Computed values

YMnF6 (space group Fm-3m, cubic)
functional: r²SCAN
ΔEf: -3.56 eV per atom

TiW2Mo2C5 (space group P3m1, trigonal)
functional: HSE
theoretical band gap: 0.00 eV

ordered Sn0.1Ge0.1Si0.8 (space group Cm, monoclinic)
functional: WC
remark: doubtful: the gap is so narrow that the bands may be inverted
conduction-band effective mass: 0.25 m_e

MgGa2SiN4 (space group I-42m, tetragonal)
functional: r²SCAN
crystallographic density Dx: 4.690 g/cc
mean nearest-neighbor separation: 1.842 Å
unit-cell edge length a: 4.540 Å
unit-cell parameter c: 8.515 Å
⟨dNN⟩ (Si site, 4-fold coordination): 1.752 Å

NbMo2Se2Te4 (space group P3m1, trigonal), at p = 4.5 GPa
functional: rVV10
cell volume per atom: 23.7 Å^3/atom

InAl2NSb2 (space group Cm, monoclinic)
functional: SevenNet-0 (machine-learned potential)
cell volume per atom: 23.7 Å^3/atom

ZrCu2Ni2Ga (space group Imm2, orthorhombic), under biaxial strain of -1% in the (001) plane
functional: PET-OMat-S (machine-learned potential)
remark: without LO-TO splitting
highest-frequency Γ mode without LO–TO splitting: 365 cm-1

BaRuAs (space group P4/nmm), +2% biaxial strain in the (001) plane
functional: HSE
remark: without LO-TO splitting
highest-frequency Γ mode without LO–TO splitting: 261 cm-1

Sr3MoO6 (space group C2/m, monoclinic)
functional: DFT-LDA
remark: doubtful: it includes the strain energy of another functional's geometry
ΔEf: -2.98 eV per atom

Mg4LaZn (space group P4/mmm, tetragonal)
functional: AM05
ΔEf: -0.05 eV per atom

In2Al5As4P3 (space group R3m, rhombohedral), under biaxial strain of -1% in the (0001) plane
functional: HSE
theoretical lowest direct bandgap: 1.950 eV

Sr2PbO4 (space group P21/m)
functional: r2SCAN+rVV10
conduction-band effective mass: 0.51 m_e

ordered Ta0.5Nb0.5Ru (space group Imma, orthorhombic)
functional: HSE
average DOS within approximately ±0.4 eV of the Fermi level: 0.653 states/eV per atom
Γ-point frequency of the computational cell's topmost phonon branch: 240.6 cm-1
enthalpy of mixing ΔH_mix from the Cmmm end members TaRu and NbRu: 0.612 meV/atom

ordered GaP0.5Sb0.5 (space group R3m, rhombohedral), under biaxial strain of -1.2% in the (0001) plane
functional: DFT-LDA
E(ε) − E(0): 3.241 meV/atom
mean in-plane stress σ∥ (positive = tensile): -1.857 GPa

ordered Ba0.25Sr0.5Ca0.25O (space group Cmmm, orthorhombic)
functional: PBEsol+D3(BJ)
cell volume per atom: 16.4 Å^3/atom

ordered Mg0.25Cd0.75S (space group R3m, rhombohedral), under biaxial strain of -3% in the (10-10) plane
functional: HSE
theoretical lowest direct bandgap: 2.408 eV
E(ε) − E(0): 11.96 meV/atom
mean in-plane stress σ∥ (positive = tensile): -2.561 GPa

NaCdIrH6 (space group F-43m, cubic)
functional: r²SCAN
cell volume per atom: 9.3 Å^3/atom

Y2ScNiCu2Al3 (space group Amm2, orthorhombic)
functional: DFT-LDA
average DOS within approximately ±0.2 eV of the Fermi level: 0.799 states/eV per atom

IrPdCuGa (space group F-43m, cubic)
functional: r²SCAN
ΔEf: -0.33 eV per atom

MgNi3S4 (space group P-43m, cubic)
functional: GGA-PBEsol
B0: 54 GPa

Sn3SbO4F3 (space group R3, rhombohedral)
functional: vdW-DF2
reciprocal of the direction-averaged inverse hole effective mass: 1.659 m_e

Ti3S2Se3Te (space group P3m1, trigonal), +1.8% shear deformation between [11-20] and [1-100]
functional: HSE
average DOS within approximately ±0.2 eV of the Fermi level: 0.209 states/eV per atom

ordered Sc0.5In0.25Al0.25N (space group P4mm, tetragonal)
functional: GGA-PBEsol
ΔEf: -1.21 eV per atom

CaMg2Au3 (space group P4/mmm, tetragonal)
functional: rMS-RPBEl
average DOS within approximately ±0.2 eV of the Fermi level: 0.352 states/eV per atom